Crystal & Symmetry & System & Functional & Remark & Result \\
\hline
sapphire (aluminum(III) oxide) & - & defect pair of a substitutional La impurity at the Al site and a H interstitial defect, charge +1, C1 symmetry, local vibrational mode: the highest of 2, mainly a stretch of O-H & r2SCAN & rough, as the stretch pulls hard on its neighbours & Δω$_{harm}$ (H→D at the defect) -919.5 cm-1; harmonic H/D frequency ratio with the defect's H replaced by D 1.376; change in harmonic vibrational frequency on ¹⁸O labelling of one ¹⁶O lying 0.98 Å from the H of the defect -10.2 cm-1 \\
c-diindium trioxide & - & defect pair of a substitutional C impurity at the O site and a substitutional Mo impurity at the In site, charge +1, C1 symmetry, local vibrational mode: the only one, mainly a stretch of Mo-C & r2SCAN & its lab check passed, but had no case like this & Δω$_{harm}$ (¹²C→¹³C at defect C) -34.8 cm-1 \\
4H-carborundum & P6$_{3}$mc, no. 186 & defect pair of a substitutional Sc impurity at the Si site and a C interstitial, 4H polytype, charge -1, Cs symmetry, local vibrational mode: the 3rd highest of 3, mostly of atoms other than the defect's C, in a phonon gap & r2SCAN & its lab check passed, but had no case like this & Δω$_{harm}$ (¹²C→¹³C at defect C) -1.0 cm-1 \\
monoclinic HfO2 & P21/c & N on O's site, charge +4, at a 3-fold site of O, C1 symmetry, local vibrational mode: the 2nd highest of 2, an asymmetric O-N-O stretch & r2SCAN & its lab check passed, but had no case like this & isotopic shift in harmonic frequency on replacing the defect's ¹⁴N with ¹⁵N -18.5 cm-1 \\